According to r2SCAN+rVV10, orthorhombic Sr<sub>3</sub>SnS<sub>4</sub> [Cmmm, No. 65] has a bulk modulus K of 56 GPa. According to r2SCAN, quasi-harmonic to first order, rhombohedral Zr<sub>3</sub>NbC<sub>4</sub> [R-3m, No. 166] has a r2SCAN-calculated average linear thermal expansivity at T = 300 K of 6.2 ppm/°C, an average linear thermal expansion coefficient from 300 to 1000 K calculated with r2SCAN of 7.3 ppm/°C, a mode-averaged Grüneisen parameter at 300 K calculated with the r²SCAN functional of 1.83 and a r2SCAN thermal pressure coefficient at 300 K of 4.58 MPa/K. According to DFT-r2SCAN, tetragonal RbMg<sub>4</sub>As<sub>3</sub> [P4/mmm, No. 123] has a crystallographic density D<sub>x</sub> of 3.23 g/cc and an atomization energy per atom of 2.83 eV per atom. According to AFQMC on the volume (against r2SCAN), rhombohedral B<sub>6</sub>As (boron subarsenide) [R-3m, No. 166] has an auxiliary-field quantum Monte Carlo correction to the volume of -0.1 %. According to r2SCAN+rVV10, the (101) surface of C13H7NF4 [P-1] has a γ<sub>surf</sub> of 0.11 J m⁻². At the r2SCAN+rVV10 level, trigonal Cu<sub>6</sub>I<sub>5</sub>Br [P3m1, No. 156] shows a bulk modulus K of 26 GPa. At the r2SCANh level, orthorhombic Li<sub>2</sub>Pt<sub>2</sub>H<sub>5</sub> [Imma, No. 74] shows a magnetic moment per atom of 0.00 Bohr magnetons per atom. At the DFT-r2SCAN level, cubic MnFeCo<sub>2</sub> [Fm-3m, No. 225] shows a largest atomic magnetic moment of 3.15 μ_B, a saturation magnetisation μ_0M_s of 2.31 T, an absolute spin polarisation at the Fermi level of 21 % and a ferromagnetic stabilization energy relative to the lowest competing magnetic order of 259.9 meV per magnetic atom. According to DFT-r2SCAN, the (101) tetragonal Sr<sub>2</sub>ZnReO<sub>6</sub> surface [I4/m, No. 87] has a vacuum work function of 2.95 eV. According to HSE06+D3, tetragonal CrO(PO<sub>4</sub>) [P4/n, No. 85] has a volume of 11.2 A^3/atom. According to DFT-PBEsol, the (112) monoclinic Rb<sub>3</sub>Hg<sub>4</sub>Bi<sub>2</sub> surface [C2/m, No. 12] has a γ<sub>surf</sub> of 0.26 J m⁻². According to r2SCAN+rVV10, monoclinic V<sub>3</sub>Te<sub>4</sub> [C2/m, No. 12] has a ΔE<sub>f</sub> of -0.60 eV per atom. At the r2SCAN+U level, triclinic Cu<sub>5</sub>O<sub>2</sub>(AsO<sub>4</sub>)<sub>2</sub> [P-1, No. 2] shows a volume of 11.9 A^3/atom. According to diffusion Monte Carlo on cohesion (with LDA's fixed nodes), tetragonal RbLiS [P4/nmm, No. 129] has a DMC cohesive energy of 3.18 eV per atom. According to G0W0 from r2SCAN, LuBi(BO3)2 [R-3] has a smallest direct energy gap from single-shot GW with r²SCAN orbitals and eigenvalues of 6.09 eV and a ΔE<sub>g</sub> (direct minus fundamental, G0W0 from r²SCAN) of 0.17 eV. According to r2SCAN+rVV10, the (021) surface plane of monoclinic Bi<sub>14</sub>O<sub>20</sub>(SO<sub>4</sub>) [Cm, No. 8] has a γ<sub>surf</sub> of 0.42 J m⁻².